With r²SCAN, we obtain for a neutral Ta vacancy (V_{Ta}) in Mg₂TaAlB₈ (P6/mmm) (48-atom cell) a mean outward shift of the defect site's first shell of neighbours of -0.061 Å and a largest shift of a host atom of 0.106 Å.
With r²SCAN, we obtain for a neutral Co vacancy (V_{Co}) (next to 10 Co and 2 Ti) in TiCo₈ (I4/mmm) (27-atom cell) (remark: doubtful) a mean outward shift of the defect site's first shell of neighbours of -0.015 Å and a largest shift of a host atom of 0.167 Å.
With r2SCAN+D3(BJ), we obtain for neutral S on the Te site (S_{Te}) (site 1 of 2) in TeS (P2₁2₁2₁) (32-atom cell) a mean outward shift of the defect site's first shell of neighbours of -0.072 Å and a largest shift of a host atom of 0.312 Å.
Calculations on neutral Ni on the Pd site (Ni_{Pd}) (next to 4 Au, 4 In and 3 Pd) in PdNiAuIn₂ (P3m1) (30-atom cell) with r²SCAN yield a mean outward shift of the defect site's first shell of neighbours of -0.052 Å and a largest shift of a host atom of 0.096 Å.
Calculations on a neutral B-on-As antisite (site 7 of 8) in Ga6AlBAs8 (Pm) (32-atom cell) with r²SCAN yield a mean outward shift of the defect site's first shell of neighbours of -0.300 Å and a largest shift of a host atom of 0.317 Å.
Calculations on a neutral O vacancy (V_{O}) (next to 1 Cd and 3 Sc) in ordered Sc₂Cd₀.₅Zn₀.₅O₄ (F4̄3m) (28-atom cell) with r²SCAN yield a mean outward shift of the defect site's first shell of neighbours of -0.088 Å and a largest shift of a host atom of 0.576 Å.
Calculations on neutral W on the Nb site (W_{Nb}) in TaNb₂WSe₈ (Imm2) (24-atom cell) with r2SCAN+D3(BJ) yield a mean outward shift of the defect site's first shell of neighbours of -0.044 Å and a largest shift of a host atom of 0.096 Å.
With PBEsol, we obtain for a neutral Ni vacancy (V_{Ni}) in RhNiCu₂ (R3̄m) (36-atom cell) a mean outward shift of the defect site's first shell of neighbours of -0.005 Å and a largest shift of a host atom of 0.052 Å.
Calculations on neutral Sn on the S site (Sn_{S}) (next to 3 In and 1 Sn) in MnSnIn₄S₈ (R3m) (28-atom cell) with PBEsol (remark: not the ground state) yield a mean outward shift of the defect site's first shell of neighbours of 0.152 Å and a largest shift of a host atom of 0.448 Å.
With r²SCAN, we obtain for a neutral Sc-on-Cu antisite in Sc4Pd2CuIn (R-3m) (32-atom cell) a mean outward shift of the defect site's first shell of neighbours of 0.161 Å and a largest shift of a host atom of 0.202 Å.
Calculations on neutral Ge on the Sn site (Ge_{Sn}) (next to 4 Ge) in ordered SnSi₂.₅Ge₂.₅C (P1) (28-atom cell) with r²SCAN yield a mean outward shift of the defect site's first shell of neighbours of -0.142 Å and a largest shift of a host atom of 0.170 Å.
Calculations on neutral Cd on the Se site (Cd_{Se}) (next to 2 Cd and 4 Sn) in CdSn₄Se₅ (I4) (30-atom cell) with PBEsol yield a mean outward shift of the defect site's first shell of neighbours of 0.011 Å and a largest shift of a host atom of 0.101 Å.
With r²SCAN, we obtain for a neutral Rh vacancy (V_{Rh}) (site 2 of 2) in Ba₂Rh (P3̄m1) (36-atom cell) a mean outward shift of the defect site's first shell of neighbours of 0.135 Å and a largest shift of a host atom of 0.159 Å.
With PBEsol, we obtain for a neutral Mg vacancy (V_{Mg}) in RbMg₄Sb₃ (P4/mmm) (32-atom cell) a mean outward shift of the defect site's first shell of neighbours of -0.046 Å and a largest shift of a host atom of 0.096 Å.
Calculations on a neutral Cu vacancy (site 1 of 5) in Co2NiCu5 (Pmm2) (32-atom cell) with PBEsol yield a mean outward shift of the defect site's first shell of neighbours of -0.032 Å and a largest shift of a host atom of 0.049 Å.
With r²SCAN, we obtain for a neutral Rb vacancy in Rb2CdCl2Br2 (I4/mmm) (35-atom cell) a mean outward shift of the defect site's first shell of neighbours of 0.128 Å and a largest shift of a host atom of 0.218 Å.